{"formula": "stannous tungstate", "sg": "P21/c, #14", "case": "holes", "xc": "HSE06+SOC", "thermopower at 900 K for a doping level of 1e+18 cm⁻³ [μV/K]": 754, "thermopower at 900 K for a doping level of 1e+19 cm⁻³ [μV/K]": 555, "thermopower at 900 K for a doping level of 1e+20 cm⁻³ [μV/K]": 357, "thermopower at 900 K for a doping level of 1e+21 cm⁻³ [μV/K]": 158}